crystal	space group	case	method	remark	result
aqueous Ti–N bond cleavage by H2O2 (O–O bond intact) in the Ti(OH)3-NHTi(OH)3 cluster model of an oxidized titanium nitride surface	-	with 3 extra explicit water molecules and 1 M etchant, route where the new group first attaches to the metal	ωB97M-V/SMD//B3LYP-D4	this method missed its lab check; in ωB97M-V/SMD it lies below a neighboring minimum, so is no barrier from that side; includes the metal's uptake of water; the metal may hold too few waters; forms with a further bridge, which can be much lower, were left out	G(TS3) − ΣG(isolated reactants) for Ti–O bond making with H transfer at 25 °C -25.6 kJ/mol
OH-terminated amorphous SiO2 (4.1 OH nm⁻²)	-	reaction O-H* + MoO2Cl2 → O-MoO2Cl* + HCl at a full inhibitor layer of aniline (bound by aniline + OH* → C6H6N* + H2O; 3.4 per nm²), less one molecule per cell,, 10 Pa gas pressure, 1.45 nm² cell	transition-state theory on rev-vdW-DF2//r²SCAN+rVV10	not checked against measurements; one patch of a glass that a learned potential made; the slab has a lower form; with estimated vibrations	Arrhenius activation energy at 400 °C, relative to the adsorbed state 0.94 eV; common logarithm of the forward reaction rate coefficient (per second, from the adsorbed state) at 400 °C 6.2; lg(k_rev/s⁻¹), T = 400 °C 10.1; log10 of the reaction probability at 400 °C -7.9
clean (100) surface of TiN	-	reaction C5H7O2* + H2O → Hacac + OH* at a full inhibitor layer of acetylacetone (enol) (bound by Hacac → C5H7O2* + ½ H2; 3.4 per nm²), 10 Pa gas pressure, 1.78 nm² cell	transition-state theory on r²SCAN+rVV10	this method missed its lab check on layers' densities and losses; no saddle was found	log10 of the site-normalized net reaction rate in s⁻¹ at 150 °C, with competing channels neglected -4.1; log10 of the site-normalized net reaction rate in s⁻¹ at 250 °C, with competing channels neglected -1.4; log10 of the site-normalized net reaction rate in s⁻¹ at 350 °C, with competing channels neglected 0.0; log10 of the site-normalized net reaction rate in s⁻¹ at 450 °C, with competing channels neglected 1.0
reaction cyclo[C(CH2CH3)CH2CH2CHCH]* → EtCpH* + H* on Ir(111)	-	EtCpH: 1-ethylcyclopentadiene	RPBE//rev-vdW-DF2	-	transition-state energy relative to the adsorbed reactant 0.40 eV
ZrO2:Ba (Pca2₁, 3.12% cation-site substitution, 1.56% of O sites vacant for charge balance)	-	(001) epitaxial film, -1% biaxial strain, alloy modeled by one Zr31BaO63 SQS	r²SCAN+rVV10	-	ECN of Ba 6.9; average bond length of Ba 2.593 Å; ECN of Zr 6.6; average bond length of Zr 2.137 Å; ECN of O 3.3; average bond length of O 2.136 Å
PH on the (111) surface of rhodium	-	-	RPBE//rev-vdW-DF2	the same calculation in rev-vdW-DF2 missed its lab check	formation energy (reference species: PH3(g), H2(g)) -1.63 eV
MoO2Cl2 adsorbed on Si(100)-(2×1), with one NH2 and one H on each dimer, and every NH2 on the same side of the row	-	coverage 0.85 per nm², reacted: split into MoOCl2 (on N) and O (on Si), 1 Mo-O bond opened	RPBE-D3//r²SCAN+rVV10	not checked against measurements; other products may be lower	reaction energy for chemisorption from the gas, with reaction at the surface (negative = exothermic) -1.78 eV
V_O near the a-Al2O3/a-InGa3Zn2O8 interface	-	layer: amorphous InGa3Zn2O8, distance from interface 1: 2.6 Å, bonded atoms: 1 Ga + 2 Zn, Fermi level: VBM of a-InGa3Zn2O8, reference: O2 molecules	hybrid DFT (HSE06)	one site in one model; not checked against measurements	E_form(q = +1) 1.24 eV; E_form(q = 0) 3.31 eV
gas-phase reaction CHCF → CHC + F	-	-	r²SCAN+rVV10//PBE0-D3(BJ)	not checked against measurements	ΔrH(298 K) 542.6 kJ/mol
reaction Ni(CH3N(CH3)CH2C(CH3)O)(dmap)* → Ni(dmap)* + CH3N(CH3)CH2C(CH3)O* on Si-terminated NiSi2(111)	-	dmap: 1-dimethylamino-2-propoxide	r²SCAN+rVV10//rev-vdW-DF2	the same calculation in rev-vdW-DF2 missed its lab check	transition-state energy relative to the adsorbed reactant 0.45 eV
SnF4(001)	-	reaction Sn* + 4 F* + 4 Hacac(g) → Sn vacancy + Sn(acac)4(g) + 4 HF(g) at a top Sn atom (originally bonded to 6 F), 1.65 nm² supercell	RPBE//r²SCAN+rVV10	r2SCAN+rVV10 missed its lab check on which materials etch	overall reaction energy per removed atom 3.62 eV
interstitial O in amorphous In-Ga oxide (In:Ga = 1:2)	-	at a site where it rests at charge 0 as a peroxide ion, with O bonded to Ga at 1.95 Å, In at 2.25 Å, and O bonded to Ga at 1.97 Å, In at 2.30 Å, Fermi level at the conduction band minimum, against ½O2	HISS	a learned potential made the glass; not checked against measurements, and a related check on crystals missed; a single hole may be bound too weakly; one site in one model; includes a lasting rearrangement of the glass; a lower form of another sort isn't counted	E_form, charge state -1 -0.19 eV
rutile TiO2 with 1 Ti replaced by Al and 1 interstitial hydrogen in a supercell of 8 formula units	-	single-domain (110) thin film coherent with MoO2, at 0 K and constant strain, energetically preferred among sampled configurations, P1 structure, axes a ≤ b of the rutile parent cell	DFT (LDA)	the same calculation in r2SCAN+rVV10 missed its lab check; undoped rutile TiO2 comes out much too soft	lowest principal static dielectric constant 34.2; second-largest eigenvalue of the total (electronic + ionic) dielectric tensor 48.6; highest principal value of the static permittivity tensor 78.4
gaseous CuCp(PMe3)	-	name: (cyclopentadienyl)(trimethylphosphine)copper	ωB97M-V without VV10//ωB97X-D3(BJ)	-	dipole moment μ 5.45 D
InGaZnO4 quenched into the amorphous state at 3 K ps⁻¹	-	Ga atom (bonded to 4 O at 1.84 to 1.88 Å), defect-free quenched configuration #2	r²SCAN with semicore states	such values missed their lab check; a learned potential made the glass	C_Q(⁷¹Ga) -14.2 MHz
AlN(0001) with θ(NH2) = 0.75 and θ(NH3) = 0.25 per top-layer Al atom	-	reaction N-H* + MoO2Br2 → N-MoOBr2(OH)*, surface cell area 1.00 nm²	r²SCAN+rVV10	this method missed its lab check on barriers; a lower path may exist; a proton moves first, over the path's highest saddle; other bonds change too; the polar slab has an unscreened field	transition-state energy (relative to the separated reactants, after a proton's move) -0.65 eV
gas-phase dissociation triaz⁻ → (CH3)2CHNNNC(CH3)2⁻ + H	-	parent molecule: the neutral radical of the 1,3-diisopropyltriazenido ligand	ωB97M-V//ωB97X-D3(BJ)	not checked against measurements	dissociation energy (T = 0 K) 3.23 eV
AlSb	F-43m	intrinsic stacking fault on (111), with 2×10²⁰ free holes per cm³	PBEsol on r²SCAN geometries	not checked against measurements	planar fault energy 21.0 mJ/m²
corundum-type Ga2O3	-	Ag_Ga defect	hybrid DFT (HSE06)	-	nearest-neighbour Ag–O distance, charge state -1 2.06 Å; Ag off-site displacement, q = -1 0.11 Å; nearest-neighbour Ag–O distance, charge state -2 2.12 Å; Ag off-site displacement, q = -2 0.50 Å
substitutional O on one Si site 4.5 Å below the Si-terminated IrSi(011) surface	-	b < a < c setting	rev-vdW-DF2	this method missed its lab check on pure metals	energy to replace one silicon atom with oxygen, using gaseous H2O minus H2 as the source and solid silicon as the sink 4.75 eV
TiSi2	Fddd	randomly placed interstitial H atoms, 11.9 per 100 lattice sites	r²SCAN on PBEsol geometries	-	electronic density of states at the Fermi energy, N(EF) 0.19 states/(eV atom)
the gas-phase ligand exchange Cu(iPr-amd) + SiH3N(CH3)2 → Cu(N(CH3)2) + SiH3N(C(CH3)(NCH(CH3)2))(CH(CH3)2)	-	iPr-amd: N,N'-diisopropylacetamidinate	ωB97M-V//ωB97X-D3(BJ)	not checked against measurements	ΔrH(298 K) 84.8 kJ/mol; ΔG of reaction at 100 °C and 1 bar 87.8 kJ/mol; ΔG of reaction at 200 °C and 1 bar 88.3 kJ/mol; ΔG of reaction at 300 °C and 1 bar 88.8 kJ/mol; ΔG of reaction at 400 °C and 1 bar 89.3 kJ/mol
MgO	-	hydrogen hopping between interstitial positions, path: the lowest for long-range travel, charge +1	hybrid DFT (HSE06)	not checked against measurements	Em 0.36 eV
SiH4(ads) → SiH3(ads) + H(ads) on the Mo(111) surface	-	-	RPBE//rev-vdW-DF2	it probably has a faster way to split; no saddle was found on the path	forward barrier on the proposed reaction coordinate, measured from the adsorbed reactant 0.00 eV; apparent activation energy along the proposed path, relative to the reactant in the gas phase -0.84 eV